the lutetium bismuth oxide LuBi3O6 [P21/c] was studied in DFT-r2SCAN, where its E_form equals -1.87 eV/atom.

Within DFT-r2SCAN, SnSb4As3 [P-3m1] is found to have an E_form of 0.00 eV/atom.

the scandium zirconium telluride Sc2Zr3Te6 [P-31m] was studied in r2SCAN+rVV10, where its E_form equals -1.16 eV/atom.

GeIrSe [Pca21] was studied in r2SCAN+rVV10, where its E_form equals -0.29 eV/atom.

CdInSbTe [R3m] was studied in DFT-r2SCAN, where its E_form equals -0.39 eV/atom.

KNaAu4 [F-43m] was studied in DFT-r2SCAN, where its E_form equals -0.36 eV/atom.

YMg5Zr4 [Cmmm] was studied in DFT-r2SCAN, where its E_form equals 0.00 eV/atom.

Within DFT-r2SCAN, the hafnium gallium oxide Hf6Ga2O [Fm-3m] is found to have an E_form of -0.78 eV/atom.

intermetallic Os2Ir3 [R-3m] was studied in DFT-r2SCAN, where its E_form equals 0.04 eV/atom.

Within DFT-r2SCAN, LiSbO2 [C2/c] is found to have an E_form of -1.70 eV/atom.

indium monosulfide (InS) [R3m] was studied in DFT-r2SCAN, where its E_form equals -0.71 eV/atom. Experiment gives InS (Pnnm) a formation enthalpy of -138.1 kJ/mol (298.15 K).

InGeSe [P-3m1] was studied in HSE06+D3, where its E_form equals -0.39 eV/atom.

Ca2SeS [R-3m] was studied in DFT-r2SCAN, where its E_form equals -2.39 eV/atom.

Within DFT-r2SCAN, the calcium tantalum niobium nitride Ca4Ta3NbN8 [R-3m] is found to have an E_form of -1.42 eV/atom.

the yttrium tin selenide Y5Sn2Se5 [I4/mmm] was studied in DFT-r2SCAN, where its E_form equals -1.75 eV/atom.

YPd2Ga3 [P6/mmm] was studied in DFT-r2SCAN, where its E_form equals -0.79 eV/atom.

Within DFT-r2SCAN, the beryllium cobalt oxide BeCo2O4 [Imma] is found to have an E_form of -1.74 eV/atom.

AlSi2ON3 [P63/m] was studied in HSEsol, where its E_form equals -1.76 eV/atom.

Within r2SCAN+U, Fe4B6O13 [I-42m] is found to have an E_form of -2.29 eV/atom.

Within r2SCAN+U, K3MoO4 [P21/m] is found to have an E_form of -1.95 eV/atom.

Sc4CON2 [P-3m1] was studied in DFT-PBEsol, where its E_form equals -2.00 eV/atom.

Within DFT-r2SCAN, the barium lutetium yttrium oxide Ba3Lu2Y2O9 [R3] is found to have an E_form of -3.48 eV/atom.

the potassium gold sulfide KAuS [Pnma] was studied in r2SCAN+rVV10, where its E_form equals -0.82 eV/atom.

the lithium calcium aluminum antimonide LiCaAlSb2 [P3m1] was studied in DFT-HSE06, where its E_form equals -0.71 eV/atom.

Within r2SCAN+rVV10, Ru4GaGe3 [Im-3m] is found to have an E_form of -0.29 eV/atom.

(NO)2(B2F7)(BF4) [C2] was studied in r2SCAN+rVV10, where its E_form equals -2.27 eV/atom.

Within DFT-r2SCAN, zinc orthophosphate (Zn3(PO4)2) [P21/c] is found to have an E_form of -2.09 eV/atom. When Zn3(PO4)2 (phase not stated) is measured, the formation enthalpy is -2892 kJ/mol (298 K).

Within r2SCAN+rVV10, the thallium gold selenide TlAuSe2 [I-42d] is found to have an E_form of -0.08 eV/atom.

Within DFT-HSE06, the cesium lead silicide Cs4PbSi3 [P-43n] is found to have an E_form of -0.12 eV/atom.

Within r2SCAN+rVV10, Y4CoSc3W4O24 [P1] is found to have an E_form of -3.13 eV/atom.

PbSb2O6-type strontium metaantimonate [P-31m] was studied in r2SCAN+rVV10, where its E_form equals -2.14 eV/atom.

Mg3PbO [Pm-3m] was studied in r2SCAN+rVV10, where its E_form equals -1.11 eV/atom.